Computed values

As2BaCuRu (space group I-4m2), V_{Ru}^× defect, 25-atom cell by RPBE -> density of electronic states g(E) within roughly 0.4 eV on either side of the Fermi level 0.719 states/eV per atom
MoS4Ta (space group Pmmn), two-dimensional (2D) nanosheet, 1 layer by DFT (PBE) -> workfunction 5.92 eV
ordered GaTe0.25Se0.25S0.5 (space group P3m1), Sb_{Te} defect, 1 in 4 by r²SCAN+D4 (remark: doubtful: it includes the strain energy of another functional's geometry) -> substitutional energy 1.02 eV
ordered CsSn2Cl2.5Br2.5 (space group Cm) by DFT (PBE) -> lattice parameter along the a axis 12.07 angstrom, unit cell dimension b 15.78 angstrom, c 8.514 angstrom, density 3.804 g/cm3, average nearest-neighbor distance ⟨d_NN⟩ 2.830 angstrom, β angle of the conventional unit cell 134.8 degrees
Ga2Al3P2As3 (space group Cm), (010) surface, 5.9 Å film by HSE06@PBE -> theoretical energy band gap 0.99 eV
MoNbS2Se2 (space group P-6m2), V_{Mo}^× defect, 24-atom cell, from the pure elements by r²SCAN+D3(BJ) -> defect formation energy 5.50 eV
BaGeLi2S4 (space group I-42m), (100) face, 10.0 Å film by DFT (PBE) -> surface energy per unit area 0.41 J/m2
Ga3SeTe2 (space group Cm) by PBE+D3(BJ) -> lattice parameter along the a axis 16.96 angstrom, unit cell dimension b 4.010 angstrom, c 10.22 angstrom, density 5.346 g/cm3, average nearest-neighbor distance ⟨d_NN⟩ 2.522 angstrom, β angle of the conventional unit cell 103.7 degrees
Co2CrSi (space group Fm-3m), Mn_{Cr} defect, 1 in 8 by DFT (PBEsol) -> density of electronic states g(E) within roughly 0.4 eV on either side of the Fermi level 0.666 states/eV per atom, DOS spin polarization near E_F 70.06 %, net spin magnetization integrated over the cell 33 μ_B, largest local spin magnetic moment μ_spin 2.838 μ_B
AlN4Ti3 (space group P3m1), V_{N}^× defect (site 3 of 4), 32-atom cell by DFT (PBEsol) -> mean radial shift ⟨Δr⟩ of the defect's first neighbours (negative if inward) -0.022 angstrom, largest displacement magnitude among host-lattice atoms 0.143 angstrom
SiGe (space group Cm), As substituting for Ge (site 3 of 6), 1 in 18 by DFT (r2SCAN) (remark: doubtful) -> substitutional energy 0.40 eV
C54 TiSi2 (space group Fddd), (100) surface, 4.8 Å film by DFT (PBEsol) -> workfunction 3.93 eV; vs measured: TiSi2 (Fddd): work function = 3.95 eV